compound	symmetry	case	method	remark	conduction band minimum below the vacuum level [eV]
InNa5O4	Pmmn	(001) surface, 10.9 Å slab	DFT-r2SCAN	-	2.91
Po3Bi2	R-3m	sheet, 1 layer	r2SCAN+D3(BJ)	-	4.34
Co2P2O7	P21/c	(010) surface, 14.5 Å film	r2SCAN+rVV10	not the ground state	4.74
Br7Mn2Rb3	I4/mmm	(001) surface, 13.6 Å slab	DFT-HSE06	not the ground state	2.29
BaO	-	(10-10)-cut slab, t ≈ 8 Å, outermost Ba atoms replaced with Sr	HISS+SOC	-	1.12
AuCaP	P63/mmc	(11-20) surface, 6.3 Å slab	DFT-HSE06	-	3.85
α-AlBr4Cu	-	(101) surface, 10.0 Å slab	PBEsol+D3(BJ)	-	2.87
Ag2SeSrTe	P3m1	(11-20) surface, 6.8 Å slab	DFT-HSE06	-	2.95
wurtzite MnTe	-	(11-20) surface, 8.9 Å slab	DFT-r2SCAN	not the ground state	4.18
ordered In0.5GaAl0.5O3	C2/c	(001) surface, 10.4 Å slab	DFT-PBEsol	-	5.18
S3Sn2	-	neutral Sn vacancy (V_Sn) (6-fold site) in a sheet, periodic cell with 30 atoms	PBEsol+D3(BJ)	doubtful	4.35
GaN6Sc5	C2/m	(010) surface, 14.1 Å slab	DFT-PBEsol	-	3.04
TiS3	-	neutral Ti-on-S antisite (3-fold site) in a sheet, 32-atom cell	DFT-r2SCAN	doubtful	4.89
BaBi2O4	R-3m	sheet, 1 layer	HSE06+D3	-	1.20
Pt3Se4Te2	Cm	sheet, 2 layers	HISS+SOC	doubtful: this k-mesh is coarse for a metal	3.99
Lu2O2Se	P-3m1	(11-20) surface, 7.4 Å film	DFT-r2SCAN	-	2.27
CdSe4Sn3	R-3m	(10-10) surface, 6.0 Å slab	WC	-	4.69
Cd2Hg2ZnS5	Cm	(010) surface, 8.1 Å film	DFT-PBEsol	-	4.52
Br2Li5N	Immm	(010) surface, 6.0 Å slab	HISS	-	1.83
B2GaP2Sb	P3m1	(11-20) surface, 9.0 Å slab	DFT-HSE06	-	4.28
baryte (BaO4S)	-	(100) surface, 4.4 Å slab	DFT-PBEsol	-	1.50
ordered Hg0.25Zn0.75S0.25Te0.75	P3m1	(11-20) surface, 8.5 Å slab	DFT-HSE06	-	3.51
Al2BP2As	P3m1	(11-20) surface, 3.7 Å film	PBEsol+D3(BJ)	-	3.82
Cl4F2Rb2V	C2/m	(110) surface, 11.2 Å slab	DFT-HSE06	-	4.48
CdZn3Se2Te2	P3m1	(11-20) surface, 8.4 Å film	HISS	-	3.39
F2O6P2Zr	P-3m1	2D form, 3-layer stack	HSE06+D3	-	3.12
ordered InP0.25As0.75	Cm	(010) surface, 8.5 Å slab	DFT (LDA)	-	4.18
ordered Sb2S0.5Te2.5	C2/m	2D form, 1L	HSE06+D3	-	4.18
CdClO2Sb	P21/m	(110) surface, 6.6 Å slab	DFT-PBEsol	-	3.72
ordered Mg0.4Zn0.6S0.8Se0.2	Cm	(010) surface, 5.9 Å slab	HISS+SOC	-	2.88
CaHfO8V2	I-4m2	(100) surface, 7.0 Å slab	DFT-PBEsol	-	4.69
Ba2CrFO3	P4/nmm	(100) surface, 9.8 Å slab	DFT-r2SCAN	-	1.10